Calculated properties

WScN3 [Pm], with the lattice vectors of YWN3
functional: EV93
theoretical energy band gap: 0.68 eV